A neutral S vacancy (4-fold site) in MgMnBi2S4Cl2 in C2/m (30-atom cell, from the pure elements) was studied in GGA-PBEsol (remark: not the ground state), where its formation energy E_f equals 2.07 eV.